{"compound": "bare RuAl(110) surface", "system": "surface Ru atom (bonded to 6 Al and 4 Ru, and to 2 C of the adsorbate; 0.2 Å above the adsorbate-free surface's top heavy atom) beside intact adsorbed W(CO)6, coverage 1.00 × 10¹⁴ cm⁻²", "method": "RPBE ΔSCF on r²SCAN+rVV10 geometries", "remark": "its lab check passed, but had no case like this; at best metastable, as a reacted form is lower", "Ru 3d5/2 BE shift from the substrate signal [eV]": 0.56}